Computed values

## hexagonal NbN(10$\bar{1}$0) grown on cubic LiCl(100)
r²SCAN+rVV10 results
minimum atom–atom distance between film and substrate: 3.18 angstrom
interface dipole potential: 0.09 eV

## interface between Co(0001) and monoclinic tungsten trioxide-type WO$_{3}$(001)
r²SCAN+rVV10 with HSE06 band edges results
n-type Schottky barrier height: 0.18 eV

## film of tetragonal InGaSb$_{2}$(112) [zincblende (110)] on chalcopyrite AgAlTe$_{2}$(110), lattice match 2
r²SCAN+rVV10 results
remark: not checked against measurements
valence band discontinuity ΔE$_{v}$ (positive if higher in InGaSb$_{2}$): 0.75 eV
conduction band discontinuity ΔE$_{c}$ (positive if higher in InGaSb$_{2}$): -0.98 eV

## β-(Al$_{0.375}$Ga$_{0.625}$)$_{2}$O$_{3}$/β-AlGaO$_{3}$ (substrate: β-AlGaO$_{3}$(001))
a dielectric-dependent hybrid + SOC results
remark: this method failed a lab check: barrier for holes
valence band discontinuity ΔE$_{v}$ (positive if higher in β-(Al0.375Ga0.625)2O3): 0.074 eV

## Fm-3m TaC(100) on Pnnm FeP2(010)
r²SCAN+rVV10 results
remark: this method failed a lab check: work of separation
work of separation: 1.48 J m-2

## film of chalcopyrite CuAlTe$_{2}$(110) on tetragonal InGaAs$_{2}$(100) [zincblende (110)]
r²SCAN+rVV10 results
remark: not checked against measurements
valence band discontinuity ΔE$_{v}$ (positive if higher in CuAlTe$_{2}$): 0.21 eV
conduction band discontinuity ΔE$_{c}$ (positive if higher in CuAlTe$_{2}$): 1.53 eV

## orthorhombic FeAl$_{6}$(111)/orthorhombic Si$_{2}$CN$_{4}$(100)
r²SCAN+rVV10 with HSE06 band edges results
remark: this method failed a lab check: a barrier's change between two metals on one substrate
n-type Schottky barrier height: 2.95 eV
p-type Schottky barrier height: 2.82 eV

## AlP(001) contacted by MoSi$_{2}$
r²SCAN results
interfacial energy γ: 1.98 J m-2